DFT results

Formula & Symmetry & System & Theory & Lattice constant c [Å] & Crystallographic density Dx [g/cm3] & Average nearest-neighbor distance [Å] & Minimum first-shell coordination distance d_min of C [Å] & d_max from C to its first coordination shell [Å] & εzz (z normal to the (10-10) plane) [%] \\
\hline
C4 Si1 Ta1 V2 & P3m1 & biaxial ε∥ = +2%, (10-10) plane & DFT (r2SCAN) & 10.89 & 6.188 & 1.951 & 1.905 & 2.082 & -1.521 \\